First-principles data

Compound & System & Theory & Remark & Ionization potential [eV] \\
\hline
Ga2PAs & (110) film, about 10 Å thick, with Sb for the outermost As & LDA & - & 4.87 \\
InGa3Se4 & sheet & GGA-PBEsol & doubtful & 5.93 \\